Computed values

Task: estimate the DFT-r2SCAN result for ZrVGe (I4/mmm).
Answer: rms displacement at 298 K (Zr, c) 0.061 Å, rms displacement at 298 K (Zr, perpendicular to c) 0.062 Å, rms displacement at 298 K (V, c) 0.058 Å, rms displacement at 298 K (V, perpendicular to c) 0.076 Å, rms displacement at 298 K (Ge, c) 0.064 Å and rms displacement at 298 K (Ge, perpendicular to c) 0.064 Å

Q: What does DFT-r2SCAN give for Co4MnS8 (C2/m)?
A: The rms displacement at 298 K (Co, a) is 0.095 Å, the rms displacement at 298 K (Co, b) is 0.071 Å, the rms displacement at 298 K (Co, c) is 0.080 Å, the rms displacement at 298 K (Mn, a) is 0.082 Å, the rms displacement at 298 K (Mn, b) is 0.084 Å and the rms displacement at 298 K (Mn, c) is 0.081 Å.